DFT results

Crystal; Symmetry; System; Method; Remark; Result
polar orthorhombic HfO2; Pca21; Ti_i diffusion, charge state +2, unpaired electrons: 2; HSE06; "r2SCAN's barrier changed by +0.40 eV from the smaller supercell to the larger, so it may not be converged in the cell's size; If the spin changes on the way, to 0 unpaired electrons, the barrier in r2SCAN could be as low as 2.57 eV"; migration barrier height along [0 0 1] 2.74 eV
Y3InO6; R-3; O vacancy, site 18f at 0.03 0.21 0.4; r²SCAN with HSE06 band edges; further charges may be stable; "charge-state transition level (2+/+) referenced to the VBM 2.78 eV; charge-state transition level (2+/+) under the CBM 2.42 eV; charge-state transition level (+/0) referenced to the VBM 3.06 eV; charge-state transition level (+/0) under the CBM 2.14 eV"
BiS2; C2/m; (001) surface, ending in S over Bi and, on the other side, ending in S over Bi, S and S; r²SCAN+rVV10; -; "surface energy averaged over both terminations 0.31 J m-2; average isotropic surface stress (positive = tensile) 0.4 N/m"
SrNiGe3; I4mm; (101)-oriented surface, Ge termination above Ge and Ni; r2SCAN; -; E_vac − E_F 4.68 eV
HfTaSn; I4/mmm; (001)-oriented surface, Hf termination above Sn; r2SCAN; -; mean tensile surface stress (τ_11 + τ_22)/2 -1.9 N/m
BaPt2Sb2; C2/m; (001)-oriented surface, a half-occupied layer of Ba termination above Pt; r2SCAN; -; E_vac − E_F 1.59 eV
Mn2CoAl; F-43m; As in dilute solid solution; r2SCAN; it replaces Al; "solution energy referenced to the solute chemical potential at saturation 1.21 eV; volume difference relative to the pure host 0.4 Å³ per solute atom; solute magnetic moment 0.1 μ_B"
Ca2SnO2S2; C2/m; (001)-oriented surface, S termination above Ca, from the bulk band edges; HSE06; -; electron affinity 2.08 eV
BiSiTe3; P-31m; Br on Te's site; DD-RSH-CAM; -; "charge-state transition level (+/-) referenced to the VBM 0.84 eV; charge-state transition level (+/-) under the CBM 0.31 eV"
La2MgPd4Al3; P-4m2; (001)-oriented surface, a half-occupied layer of Pd termination above La; r2SCAN; -; E_vac − E_F 3.15 eV
diamond cubic Si; Fd-3m; substitutional C dopant next to a substitutional P dopant (CSi–PSi); HSE06; -; "net spin magnetic moment m_s at defect charge +1 0 μ_B; net spin magnetic moment m_s at defect charge 0 1 μ_B; net spin magnetic moment m_s at defect charge -1 0 μ_B"
Zn3TeSe2; Cc; Te-on-Zn antisite (TeZn), Wyck. 4a, frac. coords. 0.03 0.41 0.02, most defect-favoring growth limit; r²SCAN+rVV10 with HSE06 band edges; -; ΔH_f (E_F = E_VBM + E_g/2) 2.44 eV